r2SCAN+rVV10 predicts that the Ga2SiS(110) surface (I-42d) has a χ (semilocal DFT) of 3.74 eV and an ionization potential (semilocal DFT) of 5.43 eV.

r2SCAN+rVV10 gives the Lu2GeO5(110) surface (C2/c) (remark: about 0.5 eV more on a face of like energy) a χ (semilocal DFT) of 3.12 eV and an ionization potential (semilocal DFT) of 7.38 eV.